Within GGA-PBEsol, PbAgSeF [P4/nmm, No. 129] is found to have a cell volume per atom of 19.6 Å³ per atom.
Within GGA-PBEsol, CuAgCa$_4$N$_2$ [Amm2, No. 38] is found to have a bulk modulus K of 56 GPa.
The (10$\bar{1}$0) face of Bi$_2$AgPt [P$\bar{3}$m1, No. 164] (7.7 Å film) was studied in HSE06 hybrid DFT (remark: doubtful), where its work function φ equals 4.24 eV.
Within HSE06 hybrid DFT, neutral antisite magnesium on the zinc sublattice in ZnPd$_2$LaMg [I$\bar{4}$m2, No. 119] (25-atom cell) is found to have a D(E) averaged from about 0.4 eV below to about 0.4 eV above E$_F$ of 0.413 states/eV per atom.